Calculated properties

At the r2SCAN+rVV10 level, GaHf2Sb3 (space group P-4m2) (wavelength: 633, thickness: 10) shows a lowest plasma energy E_p over electric-field directions of 2.13 eV, a ratio of the second-largest to the largest principal plasma energy of 1, an optical reflectance for 633 nm light of 44 %, a localised surface plasmon Q factor (−ε_1/ε_2) for 633 nm light of 0.00, a CIELAB L* of 72 and an a* of 2.